Computed values

Si0.5Ge0.5(100)-(2×1), with one Cl on each dimer atom, Si atom (in H2ISi; bonded to 2 H and I, and to Cl of the surface) of reacted SiH2I2 (split into ClH2ISi (with Cl from the slab, with no bond to the surface) and I (on Ge)), coverage 0.82 per nm² / r2SCAN+rVV10 (remark: one random arrangement of the alloy; other products may be lower) / silicon–hydrogen bond length: 1.47 Å / silicon–iodine bond length: 2.44 Å / Si(adsorbate)-Cl(surface) bond distance: 2.05 Å / height relative to the topmost heavy atom of the surface before adsorption: 3.0 Å
TiN(111), with a full layer of NH in the places of the next N, Si atom (in C4H12NSi; bonded to 2 H and N, and to N of the surface) of the adsorbed product of the step N-H* + SiH2(NEt2)2 → N-SiH2(NEt2)* + HNEt2, coverage 1.08 per nm² / r2SCAN+rVV10 (remark: an idealized termination; the product may have lower forms) / silicon–hydrogen bond length: 1.50 Å / silicon–nitrogen bond length: 1.74 Å / Si(adsorbate)-N(surface) bond distance: 1.70 Å / height relative to the topmost heavy atom of the surface before adsorption: 1.8 Å
(101) face of alpha-cristobalite SiO2 with 2.4 O-bound trimethylsilyl groups and 2.4 OH groups per square nanometre, Si atom (in SiH2; bonded to 2 H, and to C and Si of the surface) of reacted SiH2 (turned into CH5Si (with CH3 from the slab, on Si)), surface coverage 0.61 nm⁻² / r2SCAN+rVV10 (remark: one of several forms of this termination; other products may be lower) / silicon–hydrogen bond length: 1.49 Å / Si(adsorbate)-C(surface) bond distance: 1.88 Å / Si–Si bond length to the surface: 2.36 Å / height relative to the topmost heavy atom of the surface before adsorption: -1.0 Å
Si(100)-(2×1) with two H atoms per dimer, one at each end, surface Si atom (bonded to H and 2 Si, and to Ni of the adsorbate; 0.3 Å above the adsorbate-free surface's top heavy atom) beside the adsorbed product of the step Si-H* + NiCp2 → Si-Ni(C5H5)* + CpH, surface coverage 0.85 nm⁻² / r2SCAN+rVV10 (remark: the product may have lower forms) / silicon–hydrogen bond length: 1.50 Å / d_min(Si–Si): 2.39 Å / longest Si-Si bond distance: 2.42 Å / surface–adsorbate Si–Ni bond length: 2.34 Å